[HSE06 on r2SCAN geometries] amorphous indium gallium zinc oxide with an atomic ratio of In:Ga:Zn = 2:1:3, O atom (bonded to 1 In and 2 Ga; 3.38 Å from the defect) at an O vacancy holding one H (charge +1; as H on metal; the missing O was bonded to 3 In and 1 Zn; nearest metals In at 2.0 Å, In at 2.1 Å, Zn at 2.5 Å, In at 2.6 Å and Zn at 3.2 Å) (remark: such values missed their lab check; a learned potential made the glass): quadrupole coupling C_Q of ¹⁷O = 5.22 MHz
[r2SCAN] amorphous indium gallium zinc oxide with an atomic ratio of In:Ga:Zn = 10:1:1, O atom (bonded to 3 In and 1 Zn; 2.86 Å from the defect) at an O vacancy with one H 2.5 Å away (charge -1; as H on metal; the missing O was bonded to 2 In and 1 Ga; the metals nearest to the vacant site are In at 1.4 Å, Ga at 1.6 Å, In at 2.2 Å, In at 3.2 Å and In at 3.5 Å) (remark: such values missed their lab check; a learned potential made the glass; metals trap two of the electrons, and in HSE06 such forms are almost never as stable as charge +1): quadrupole coupling C_Q of ¹⁷O = -1.74 MHz, field-gradient asymmetry η = 0.31
[r2SCAN+rVV10] amorphous ZnSnO3, reaction Zn-O + H2 → Zn-H + H-O of one molecule with one Zn-O bond, at one 2.06 Å bond picked as typical, with the attacked Zn bonded to 5 O, and the leaving O to 2 Sn and 2 Zn at angles of 104°, 109° and 110° to the bond, before the molecule comes (remark: a learned potential made the glass): Bader charge of the attacked Zn = 1.31 e, Bader charge of the leaving O = -1.28 e
[r2SCAN + harmonic transition-state theory] Ti2AlC (#194), interstitial helium (He_i) diffusion, easiest diffusion direction, lying in (001) (remark: not checked against measurements): log10 of the diffusivity in m²/s (100 °C) = -12.8, log10 of the diffusivity in m²/s (400 °C) = -10.0, log10 of the diffusivity in m²/s (800 °C) = -8.8, activation energy of diffusion (Arrhenius slope at 400 °C) = 0.46 eV, log10 of the diffusion prefactor D0 in m²/s (400 °C) = -6.6
[PW6B95-D3(BJ)//ωB97X-D3(BJ)] gas-phase formation of Si(CH3)4 and Al(CH3)2F from SiF(CH3)3 and Al(CH3)3 via ligand exchange (remark: not checked against measurements): activation enthalpy at 298 K (from separated reactants, singlet path) = 62.2 kJ/mol
[transition-state theory on r2SCAN+rVV10] a single Fe adatom at a close-packed step of Ir(100) (remark: this method missed its lab check on barriers): rate per path of descending the step by a hop (25 °C) = 4.2e-11 s⁻¹, rate per path of descending the step by a hop (100 °C) = 1.8e-06 s⁻¹, rate per path of descending the step by a hop (250 °C) = 0.33 s⁻¹, rate per path of descending the step by a hop (400 °C) = 280 s⁻¹
[PBEsol] bare Cu(100) surface, band of the antisymmetric C-H stretch of CH3 bonded to N (2 modes per cell) at the reacting site after the step SiMe3(NMe2) → SiMe3* + NMe2*, simulation cell of 1.0 nm² (remark: such values missed their lab check in r2SCAN+rVV10; the product may have lower forms): harmonic wavenumber (intensity-weighted mean) = 2926 cm-1
[r2SCAN] monoclinic HfO2 (P21/c), Ba on Hf's site next to a vacancy of O, in its lowest form at each charge (remark: not checked against measurements): relaxation volume (charge -1, Fermi level at the valence band top) = 10.8 Å³, relaxation volume (charge -1, Fermi level at the conduction band bottom) = 9.9 Å³
[ωB97M-V/SMD//B3LYP-D4] aqueous-phase Si–P bond scission in the cluster model Si(OH)3–PH2 of P-doped Si, etchant HF2⁻, 3 additional explicit waters, etchant concentration 1 mol/L, associative mechanism, alternative to the lowest-energy path located (remark: this method missed its lab check): Gibbs energy barrier at 25 °C (largest rise from the reactants or any minimum reached first) = 48.4 kJ/mol
[RPBE] Zr on the Ti site at the (113) twin boundary in C54 TiSi2, 0.72 nm² of boundary area per solute atom, cell axes in order of increasing length a, b, c (remark: not checked against measurements; the fracture surfaces are metastable): Rice-Wang change in the work of separation per solute atom (negative if embrittling) (solute at its most stable site on either fracture surface) = -0.18 eV
[PBEsol] amorphous InGaZnO4 surface model (OH coverage = 6.9 nm⁻²), band of the antisymmetric Zn-O stretch of O bonded to Al and two Zn (mixed with the skeletal bend at Al bonded to two Cl and two O; one mode per cell) at the reacting site before the step O-AlCl2* + H2O → O-AlCl(OH)* + HCl (earlier: AlCl3 monomer binds at O-H and loses Cl as HCl), simulation cell of 1.2 nm² (remark: not checked against measurements; one small patch, and a learned potential made the glass): infrared intensity (per cell, field normal to the surface) = 0.1 km/mol
[HSE06 ΔSCF on r2SCAN geometries] amorphous indium gallium zinc oxide with an atomic ratio of In:Ga:Zn = 2:3:1, In atom (with a share of the trapped electrons; neighbours O at 2.05, 2.13 and 2.18 Å; nearest metal Ga at 2.58 Å; 2.48 Å from the defect) at an O vacancy holding one H (charge -1; as H on metal; the missing O was bonded to 3 In; nearest metals In at 1.8 Å, In at 2.3 Å, In at 2.5 Å, Zn at 2.9 Å and Ga at 3.0 Å) (remark: not checked against measurements; a learned potential made the glass; metals trap two of the electrons, and in HSE06 such forms are almost never as stable as charge +1; without the cell's charged background, about 0.2 eV higher per unit of positive charge): core-level In 3d binding-energy shift (relative to its element's mean in the defect-free film) = -0.51 eV
[r2SCAN] amorphous indium gallium zinc oxide with an atomic ratio of In:Ga:Zn = 5:1:6, Zn atom (with a share of the trapped electrons; neighbours O at 1.94, 1.95 and 2.03 Å; nearest metal In at 2.50 Å; 3.86 Å from the defect) at an O vacancy holding one H (charge -1; as H on metal; the missing O was bonded to 3 In and 1 Zn; nearest metals Zn at 1.7 Å, In at 1.9 Å, In at 2.7 Å, Zn at 3.1 Å and In at 3.2 Å) (remark: such values missed their lab check; a learned potential made the glass; metals trap two of the electrons, and in HSE06 such forms are almost never as stable as charge +1): quadrupole coupling C_Q of ⁶⁷Zn = 10.0 MHz, field-gradient asymmetry η = 0.89
[r2SCAN+rVV10] a free-standing (100) film of 6 cation layers cut from polar orthorhombic (Pca21) ZrO2, polar axis c, 1×2 cell, bare, doped with 1 Mg for Zr and 1 O vacancy per 51 Å² cell, dopants in the outermost cation layer (remark: not checked against measurements; the doped film is only metastable): mean change on doping in the bond vectors of cation layer 1 (counted from the face near the dopants) = 0.55 Å, mean change on doping in the bond vectors of cation layer 2 (counted from the face near the dopants) = 0.13 Å, mean change on doping in the bond vectors of cation layer 3 (counted from the face near the dopants) = 0.04 Å, mean change on doping in the bond vectors of cation layer 4 (counted from the face near the dopants) = 0.01 Å, mean change on doping in the bond vectors of cation layer 5 (counted from the face near the dopants) = 0.01 Å, mean change on doping in the bond vectors of cation layer 6 (counted from the face near the dopants) = 0.01 Å
[harmonic transition-state theory on optB88-vdW//rev-vdW-DF2] the reaction Rh(EtCp)(cod)* → Rh(cyclo[CH2CH2CHCHCH2CHCHCH])(EtCp)* + H* on Rh(111) precovered with 7.6 O per nm², 1.57 nm² cell, cod: 1,5-cyclooctadiene (remark: the same calculation in rev-vdW-DF2 missed its lab check on clean surfaces' barriers; the layer has a lower arrangement that the search missed; the layer rearranges into a higher form than its reference, and a lower one may exist; the search may have missed a lower arrangement of the layer; any barrier to entering the layer is left out; may be too fast, as any rise to the separated fragments isn't counted): log10 of the reaction probability per collision from the gas (300 °C, if the layer doesn't block it) = -0.1
[optB88-vdW//rev-vdW-DF2] decomposition of chemisorbed or physisorbed HCO to surface-bound CO and H on Hf/N-terminated HfN(100) (remark: the same calculation in rev-vdW-DF2 missed its lab check; no saddle was found on the path): energy of the proposed path's top above the adsorbed reactant = 0.82 eV
[r2SCAN] amorphous indium gallium zinc oxide with an atomic ratio of In:Ga:Zn = 3:2:1, 15 non-hydroxyl O atoms (those within 4 Å of the defect) at interstitial H (charge +1; as a hydroxyl; nearest metals Zn at 2.3 Å, Ga at 2.4 Å, In at 2.6 Å, Ga at 3.0 Å and In at 3.0 Å) (remark: not checked against measurements; a learned potential made the glass; without the cell's charged background, about 0.2 eV higher per unit of positive charge): mean initial-state O 1s binding-energy shift (relative to the same atoms without the defect) = 0.03 eV
[HSE06] HfSiO4 (#141), phosphorus–titanium defect pair (PSi–TiHf), charge -3, spin 1, about C1 symmetry, nucleus: O with 1 P at 1.56 Å and 1 Hf at 2.05 Å, 2.83 Å from the atom with the most spin: principal ¹⁷O hyperfine value (smallest in size) = -9.55 MHz, principal ¹⁷O hyperfine value (middle in size) = -9.67 MHz, principal ¹⁷O hyperfine value (largest in size) = -16.2 MHz, core-polarization part of the isotropic ¹⁷O hyperfine coupling = 1.34 MHz
[B2GP-PLYP-D3(BJ)//ωB97X-D3(BJ)] the gas-phase dissociative ionization e⁻ + Co(CO)2(NO)(PMe3) → Co(CO)2(PMe3) + NO⁺ + 2 e⁻ (remark: not checked against measurements; spin-contaminated): thermochemical threshold energy at 0 K = 11.52 eV
[TASK on r2SCAN geometries] GaN (P63mc) with As on 6.25% of the N sites (2.7×10²¹ cm⁻³), periodic array of neutral dopants, at the undoped r2SCAN lattice, no spin-orbit coupling (remark: not checked against measurements; the valence band edge is ill-defined): calculated mean energy of the As p level in the gap (above the valence band edge) = 0.53 eV, calculated bottom of the As p level in the gap (above the valence band edge) = -0.11 eV, calculated top of the As p level in the gap (above the valence band edge) = 1.23 eV, filling of the As p level in the gap = 100 %, share on As of the As p level in the gap = 29 %
[binary-encounter-Bethe (BEB) theory on G0W0 levels//ωB97X-D3(BJ)] gaseous C6H5Cl, name: chlorobenzene (remark: not checked against measurements): total electron-impact ionization cross section at 10 eV = 0.181 Å², total electron-impact ionization cross section at 12 eV = 0.867 Å², total electron-impact ionization cross section at 15 eV = 2.70 Å², total electron-impact ionization cross section at 20 eV = 6.39 Å², total electron-impact ionization cross section at 30 eV = 11.8 Å², total electron-impact ionization cross section at 50 eV = 16.1 Å²
[rev-vdW-DF2] AlI3 on CH3-covered, Al-terminated Al3Ta(110) (CH3 coverage 8.6 nm⁻²), A = 1.4 nm² (remark: the layer has a lower arrangement that the search missed): net Bader charge on the adsorbate = 0.03 e, work function change on adsorption = 0.94 eV, highest harmonic wavenumber of the adsorbate = 364 cm-1
[RPBE] 2H-WSe2 (P63/mmc), Mo on W's site next to interstitial H, 2H polytype, at the measured lattice, charge +1, Cs symmetry: mean distance from H to 3 W neighbours (for the defect's H) = 1.915 Å
[rev-vdW-DF2] the reaction CH2CCHCC* → CHCCHCC* + H* on Al-terminated NiAl(100) (remark: not checked against measurements): reaction energy (each species adsorbed separately) = -0.27 eV
[r2SCAN] MoN (#62), F bound to the N vacancy (remark: not checked against measurements): log10 of the vacancies per host atom needed to trap half of the F (100 °C) = -50.8, log10 of the vacancies per host atom needed to trap half of the F (400 °C) = -28.5, log10 of the vacancies per host atom needed to trap half of the F (800 °C) = -18.2
[HSE06] wurtzite GaN (#186), interstitial iron (Fe_i), M_tot = 4 μ_B at q = +2, M_tot = 3 μ_B at q = +1 (remark: such values missed their lab check): relaxation energy (charge +2, from the geometry of charge +1) = 0.64 eV, Huang Rhys factor (charge +2, from the geometry of charge +1) = 15, effective phonon energy (charge +2, along the +2/+1 configuration coordinate) = 36 meV, relaxation energy (charge +1, from the geometry of charge +2) = 0.68 eV, Huang Rhys factor (charge +1, from the geometry of charge +2) = 17, effective phonon energy (charge +1, along the +2/+1 configuration coordinate) = 36 meV
[G0W0@ωB97X-D3(BJ)//ωB97X-D3(BJ)] gaseous Cl2, name: chlorine: binding energy of occupied level 1 (counted from the highest, with levels of like energy grouped) = 11.6 eV, binding energy of occupied level 2 (counted from the highest, with levels of like energy grouped) = 14.6 eV, binding energy of occupied level 3 (counted from the highest, with levels of like energy grouped) = 16.1 eV
[LDA] polar orthorhombic (space group No. 29) Hf0.5Zr0.5O2 with Sr on 3.12% of cation sites, compensating V_O on 1.56% and uncompensated V_O on 1.56% of O sites, unstressed, one Zr16Hf15SrO62 special quasi-random structure, single-domain, long axis labelled 1, positive 3 along the polarization relative to the fluorite parent phase (remark: not checked against measurements): piezoelectric constant e33 = -1.22 C/m², piezoelectric constant e31 = -0.71 C/m², piezoelectric constant e32 = -1.18 C/m², piezoelectric constant e15 = 0.03 C/m², piezoelectric constant e24 = 0.80 C/m²
[r2SCAN] W on an interfacial Si site (coherent interface, C54 TiSi2(001) / O-terminated α-quartz SiO2(0001)), one solute in every 0.59 nm², 1:1 surface cells coincident, 0.1° twist, SiO2 lattice strained by -2.9% and -3.4%, axes ordered from a (shortest) to c (longest) (remark: this method missed its lab check; an idealized interface, with no sites tried inside the SiO2; may not be fully relaxed; may depend strongly on the coverage; the host has moments that may be an artifact; the conductor would break within itself first; the fracture surfaces are metastable; the bare oxygen-rich face may have a lower form): Rice-Wang change in the work of separation per solute atom (negative if embrittling) (solute on the TiSi2 fracture surface) = -0.39 eV, change in the work of separation per area (solute on the TiSi2 fracture surface) = -0.11 J/m²
[RPBE//rev-vdW-DF2] HBr* → Br* + H* on Al-terminated D0₂₃-ZrAl3(110): activation barrier from the adsorbed reactant = 0.09 eV, energy of the transition state relative to the gas-phase reactant = 0.09 eV
[r2SCAN] NbSi2 (#180), beryllium dopant on a niobium site (BeNb) (remark: not checked against measurements): solution energy (against bulk Be and bulk Nb) = 3.97 eV
[r2SCAN + T-matrix and Boltzmann transport] wurtzite ZnO (#186), platinum dopant on a zinc site (PtZn), charge state -1, 1 unpaired electron, off-center Pt, free-carrier scattering neglected, defect concentration 1×10²⁰ cm⁻³ (remark: this method missed its lab check on dopants that give free carriers; the defect's scattering is probably a little low; leaves out scattering by the defect's spin or reorientation): mean phonon-defect scattering rate (1.5 THz) = 29 ns⁻¹, mean phonon-defect scattering rate (2 THz) = 100 ns⁻¹, mean phonon-defect scattering rate (3 THz) = 80 ns⁻¹, mean phonon-defect scattering rate (4 THz) = 75 ns⁻¹